1. Ca₄GaNbO₈ in P2₁/c, (102̄)-oriented surface, terminated by Ca over O, from the bulk band edges: r²SCAN electron affinity 0.0 eV